Computed values

DFT-PBEsol run on Mn4Al3Si (P4/mmm), +1.5% biaxial strain in the (001) plane finished: volume per atom = 12 A^3/atom